DFT results

HfO2 (amorphous), reaction Hf-O + H2S → Hf-SH + H-O of one molecule with one Hf-O bond, unreacted host alone, one representative scissile bond (2.48 Å), target Hf centre bound to 7 O, leaving-group O bound to 3 Hf at 96° and 138° to the scissile bond by r²SCAN+rVV10 (remark: a learned potential made the glass) => net Bader charge of the hafnium atom under attack 2.63 e, Bader charge q(O) of the leaving atom -1.32 e